| Compound | Symmetry | System | Theory | Remark | Surface formation energy [J/m2] |
|---|---|---|---|---|---|
| Cd₂ZnS₃(100) surface | Cmc2₁, #36 | - | r2SCAN+rVV10 | - | 0.6 |
| Hg₈Cd₇NiO₁₆(010) surface | C2/m, #12 | - | r2SCAN | - | 0.5 |
| Sr₅Mn₅O₁₃(130) surface | P4/m, #83 | - | r2SCAN+rVV10 | - | 1.4 |
| Ag16MgCd7Si8S32 | Cm | (110) surface | r2SCAN | - | 0.3 |
| Mg₃HfRh₄(112) surface | P4/mmm, #123 | - | r2SCAN | - | 1.9 |
| LaAg₂In(311) surface | Fm3̄m, #225 | - | r2SCAN | - | 1.0 |
| LaMoGe₃(0001) surface | P6₃/mmc, #194 | - | r2SCAN | - | 1.2 |
| Cs₂RbYCl₆(331) surface | Fm3̄m, #225 | - | r2SCAN | perhaps lowered by a distortion | 0.2 |
| NbSi(112) surface | Cmcm, #63 | - | r2SCAN+rVV10 | - | 2.0 |
| tetragonal garnet calcium metagermanate(110) surface | - | - | r2SCAN | - | 1.5 |
| LaScPd2Ge2 | P-3m1 | (01-12) surface | r2SCAN | - | 1.3 |
| Y₆Al₃O(131) surface | Cmc2₁, #36 | - | r2SCAN | - | 1.1 |
| Th₃Si₂(201) surface | P4/mbm, #127 | - | r2SCAN | - | 1.3 |
| Rb2NiO2 | I4/mmm | (110) surface | r2SCAN | - | 0.2 |
| RbAu₃Se₂(0001) surface | P3̄m1, #164 | - | r2SCAN+rVV10 | - | 0.3 |
| ordered Mg₀.₄Cd₀.₆Se(001) surface | I4̄m2, #119 | - | r2SCAN | - | 0.5 |
| Fe2O2(TeO3) | P21/c | (11-1) surface | r2SCAN+U | - | 0.8 |
| ZrVMo(101) surface | Imma, #74 | - | r2SCAN | - | 2.5 |
| TeSe₄(112̄) surface | Cc, #9 | - | r2SCAN+rVV10 | perhaps lowered by a distortion | 0.2 |
| Ni3Si | Pm-3m | (110) surface, no spin | r2SCAN | - | 2.5 |
| LaAl₂ (lanthanum dialuminide) | P6/mmm, #191 | (101̄2) slab | r2SCAN | - | 1.2 |
| TlPrTe₄(001) surface | P4/nbm, #125 | - | r2SCAN | - | 0.1 |
| Sc₅SiSe₅(001) surface | C2/m, #12 | - | r2SCAN | - | 0.7 |
| Ti₃Mn₂Rh(213) surface | P4/mmm, #123 | - | r2SCAN | - | 2.4 |